additional Br atom in a-Ta₂N, in one cell, at the most stable site, with nearby atoms Ta 2.64, Ta 2.66, Ta 2.73, Ta 2.77, Ta 2.90, Ta 3.29, Ta 3.29 Å away, without zero-point energy; r²SCAN (remark: not checked against measurements; a site's energy may be too low, if the glass itself settled; a most stable site has a host atom moved to another place, and a lower one may have been missed; a learned potential made the glass); dissolution energy per atom from gaseous Br₂ at the most stable site: -0.16 eV
additional O atom in a-W₄N, energetically most favourable site in one cell, with tungsten neighbours 2.07, 2.11, 2.11 and 2.23 Å away, ZPVE omitted; RPBE on rescaled r²SCAN geometries (remark: not checked against measurements; a most stable site has a host atom moved to another place, and a lower one may have been missed; a learned potential made the glass); incorporation energy per atom at the most stable site (triplet O₂ gas reference): -2.41 eV